Computed values

PW91 predicts that the PdAuAl4 (11-20) surface [R-3m] (thickness t = 4.2 Å) has an electron work function of 4.5 eV.

hybrid DFT (HSE06) predicts that K3AgCr2O8 [P-3m1] has a theoretical band gap of 3.6 eV.

SevenNet-l3i5 (machine-learned potential) gives the Ru2CoNi3Al6 (010) surface [Cmmm] (thickness t = 12.5 Å) a γ_surf of 1.7 J/m².

DFT (PBE) gives MgAu [R-3m] a N(E) within ~0.4 eV of EF of 0.278 states/eV per atom.

When K2S (Fm-3m) is measured, the formation enthalpy is -91 kcal/mol (298 K). MACE-MPA-0 (machine-learned potential) predicts that K2S [Fm-3m] has a formation energy from the elements of -1.1 eV per atom.

Measurements on HfO2 (phase not stated) find an electron affinity of 2.5 eV. HSE06@PBE gives the (100) surface of HfO2 [P42/nmc] (7.1 Å film) an electron affinity (EA) of 1.5 eV.

DFT (PBE) gives the (010) surface of WVO4 [Cmmm] (3.4 Å film) a net magnetization of 0.4 μB/atom.

DFT (PBEsol) predicts that the (11-20) surface plane of germanium carbide (GeC) [R-3m] (thickness t = 13.0 Å) (remark: doubtful: it includes the strain energy of another functional's geometry) has a γ_surf of 1.5 J/m².

PBE+D3(BJ) gives Pb substituting for In (site 5 of 5) in In5AlP4As2 [Cm] (1 in 15) (remark: doubtful: it includes the strain energy of another functional's geometry) a substitution energy E_sub of 1.3 eV.

HSE06@PBE predicts that Ca2MgCdN2I2 [Cmm2] has a theoretical maximum gap around the Fermi energy of 1.706 eV and a theoretical energy gap between occupied and unoccupied states of 1.706 eV.

optB88-vdW gives a (001) thin film of Mg2Ag (around 10 angstroms thick, outermost magnesium swapped out for lithium) a theoretical band gap of 0.0 eV.

vdW-DF predicts that Ta6CN2 [P312] has a N(E) within ~0.4 eV of EF of 0.311 states/eV per atom.

PBE+D2 gives a 2D sheet of VCrO2Cl2 (remark: doubtful) an electron work function of 5.3 eV.

HSE06@PBE predicts that a 2D sheet of In2SeS [P3m1] (3 monolayers) has a theoretical band gap of 1.5 eV.

DFT (PBEsol) gives a neutral Ge-on-Si antisite in SiGeO4 [Pnc2] (24-atom host supercell) a theoretical maximum gap around the Fermi energy of 3.246 eV and a theoretical energy gap between occupied and unoccupied states of 3.246 eV.

DFT (PBEsol) predicts that Ga2SbP [P-4m2] has a highest zone-center phonon frequency of the computed cell of 322.0 cm^-1 and a mixing enthalpy with respect to F-43m GaSb and F-43m GaP of 72.13 meV/atom.